| Crystal | System | Theory | Result |
|---|---|---|---|
| aqueous [Sc(C6H5O2)(H2O)6]²⁺ ion | pentagonal bipyramidal, singlet, ligand bound by 1 phenolic O, protonated at phenolic O; ligand, in any protonation state: catecholate | ωB97M-V/SMD//B3LYP-D4 with no outer waters | intrinsic atomic orbital (IAO) charge of the Sc atom 1.43 e; IAO charge on the catecholate ligand -0.40 e; mean net charge per inner-sphere water molecule in the intrinsic atomic orbital basis 0.16 e; most positive IAO partial charge among the hydrogen atoms 0.441 e |
| aqueous [Sc(C3H2O4)2(H2O)2]⁻ | octahedral, singlet, ligand bound by 4 carboxyl O; ligand, in any protonation state: malonate | ωB97M-V/SMD//B3LYP-D4 with no outer waters | intrinsic atomic orbital (IAO) charge of the Sc atom 1.38 e; mean intrinsic atomic orbital charge per malonate ligand -1.37 e; mean net charge per inner-sphere water molecule in the intrinsic atomic orbital basis 0.18 e; most positive IAO partial charge among the hydrogen atoms 0.442 e |